CuAl3PN5 (I-42m) was studied in DD-r2SCANH with spin-orbit coupling, where its DD-r2SCANH minimum direct gap minus fundamental gap equals 0.46 eV.

BaYCuSe3 (Cmcm) was studied in DD-r2SCANH with spin-orbit coupling, where its DD-r2SCANH minimum direct gap minus fundamental gap equals 0.29 eV.

SiI₂ (P6₃/m) was studied in DD-r2SCANH with spin-orbit coupling, where its DD-r2SCANH minimum direct gap minus fundamental gap equals 0.00 eV.

Within DD-r2SCANH with spin-orbit coupling, CoAsS (P2₁3) is found to have a DD-r2SCANH minimum direct gap minus fundamental gap of 0.33 eV.

Within DD-r2SCANH with spin-orbit coupling, scheelite-type BaMoO₄ is found to have a DD-r2SCANH minimum direct gap minus fundamental gap of 0.00 eV.

NaLaSe₂ (R3̄m) was studied in DD-r2SCANH with spin-orbit coupling, where its DD-r2SCANH minimum direct gap minus fundamental gap equals 0.57 eV.

Within DD-r2SCANH with spin-orbit coupling, Ge4TeSe3 (Pmn21) is found to have a DD-r2SCANH minimum direct gap minus fundamental gap of 0.09 eV.

Within DD-r2SCANH with spin-orbit coupling, TlBaBiWO₆ (R3) is found to have a DD-r2SCANH minimum direct gap minus fundamental gap of 0.07 eV.

Within DD-r2SCANH with spin-orbit coupling, LiAlAs (P3̄m1) is found to have a DD-r2SCANH minimum direct gap minus fundamental gap of 1.10 eV.

Within DD-r2SCANH with spin-orbit coupling, zircon (ZrSiO₄) is found to have a DD-r2SCANH minimum direct gap minus fundamental gap of 0.29 eV.

Within DD-r2SCANH with spin-orbit coupling, ZrSn₂S₆ (P3̄1m) is found to have a DD-r2SCANH minimum direct gap minus fundamental gap of 0.23 eV.

Rb₃TlCu₂Nb₂O₂Te₆ (P2₁) was studied in DD-r2SCANH with spin-orbit coupling, where its DD-r2SCANH minimum direct gap minus fundamental gap equals 0.04 eV.

La₃Bi₂Ga₃O₁₂ (I4₁/acd) was studied in DD-r2SCANH with spin-orbit coupling, where its DD-r2SCANH minimum direct gap minus fundamental gap equals 0.00 eV.

Within DD-r2SCANH with spin-orbit coupling, ordered Li₄Ba₁.₅Ca₁.₅Si₂N₆ (C2) is found to have a DD-r2SCANH minimum direct gap minus fundamental gap of 0.03 eV.

Ca₂Al₆O₁₁ (Pnnm) was studied in DD-r2SCANH, where its DD-r2SCANH minimum direct gap minus fundamental gap equals 0.00 eV.

BaCu2SnS4 (P3121) was studied in DD-r2SCANH with spin-orbit coupling, where its DD-r2SCANH minimum direct gap minus fundamental gap equals 0.01 eV.

pyrochlore Cd₂Ta₂O₇ was studied in DD-r2SCANH with spin-orbit coupling, where its DD-r2SCANH minimum direct gap minus fundamental gap equals 0.41 eV.

Within DD-r2SCANH with spin-orbit coupling, spinel CdIn₂Se₄ is found to have a DD-r2SCANH minimum direct gap minus fundamental gap of 0.08 eV.

BaCaNI (R3m) was studied in DD-r2SCANH with spin-orbit coupling, where its DD-r2SCANH minimum direct gap minus fundamental gap equals 0.17 eV.

Within DD-r2SCANH with spin-orbit coupling, BaSn₂TeSe₂ (P3̄m1) is found to have a DD-r2SCANH minimum direct gap minus fundamental gap of 0.00 eV.

FrPaS₃ (Pm3̄m) was studied in DD-r2SCANH with spin-orbit coupling, where its DD-r2SCANH minimum direct gap minus fundamental gap equals 0.00 eV.

WO₃ (Amm2) was studied in DD-r2SCANH with spin-orbit coupling, where its DD-r2SCANH minimum direct gap minus fundamental gap equals 1.14 eV.

Rb₂NaInF₆ (Fm3̄m) was studied in DD-r2SCANH with spin-orbit coupling, where its DD-r2SCANH minimum direct gap minus fundamental gap equals 0.00 eV.

Within DD-r2SCANH with spin-orbit coupling, CuP₂ (P2₁/c) is found to have a DD-r2SCANH minimum direct gap minus fundamental gap of 0.03 eV.

InB₃P₄ (I4̄2m) was studied in DD-r2SCANH with spin-orbit coupling, where its DD-r2SCANH minimum direct gap minus fundamental gap equals 0.00 eV.

ordered Ga₀.₄Al₀.₆Sb (Imm2) was studied in DD-r2SCANH with spin-orbit coupling, where its DD-r2SCANH minimum direct gap minus fundamental gap equals 0.21 eV.

Si₃C₃H₄ (C222₁) was studied in DD-r2SCANH, where its DD-r2SCANH minimum direct gap minus fundamental gap equals 0.00 eV.

Within DD-r2SCANH, cristobalite-type BPO₄ is found to have a DD-r2SCANH minimum direct gap minus fundamental gap of 0.34 eV.

Within DD-r2SCANH with spin-orbit coupling, PdGa₅Al₃O₁₄ (R3) is found to have a DD-r2SCANH minimum direct gap minus fundamental gap of 0.09 eV.

Within DD-r2SCANH, SiC (P3̄m1) is found to have a DD-r2SCANH minimum direct gap minus fundamental gap of 1.63 eV.

Sr3V2O8 (R-3m) was studied in DD-r2SCANH with spin-orbit coupling, where its DD-r2SCANH minimum direct gap minus fundamental gap equals 0.20 eV.

Within DD-r2SCANH with spin-orbit coupling, Ruddlesden-Popper Sr₂TiO₄ is found to have a DD-r2SCANH minimum direct gap minus fundamental gap of 0.16 eV.